Simulation summary

DFT-r2SCAN gives the complex formed by an Al-for-Hf substitution and a Ti-for-Hf substitution in monoclinic hafnium dioxide (q = -1) (remark: such values missed their lab check, which had only other elements) a Hf 4f binding energy shift from the defect-free crystal in the initial-state approximation, for one atom 3.2 Å from the defect centre (lower value of 2 site types at this distance) of -0.19 eV, a Hf 4f BE(defective) − BE(pristine), initial state only, single atom, higher-valued of 2 kinds of site at 3.2 Å from the defect centre of -0.08 eV, a ΔE_B(Hf 4f) w.r.t. perfect bulk (initial-state approx., 1 atom, 4.5 Å from defect center) of -0.35 eV and a ΔE_B(Hf 4f) w.r.t. perfect bulk (initial-state approx., 1 atom, 5.2 Å from defect center) of -0.36 eV.